DFT results

crystal	symmetry	functional	isotropic shear modulus μ (Hill approximation) [GPa]	VRH Young's modulus [GPa]	second-order elastic constant C$_{11}$ [GPa]	second-order elastic constant C$_{12}$ [GPa]	second-order elastic constant C$_{13}$ [GPa]	second-order elastic constant C$_{33}$ [GPa]
Ir3Ni2Si10	I4/mmm	PET-OMat-S (machine-learned potential)	37.89	105.6	219.0	112.2	152.9	214.8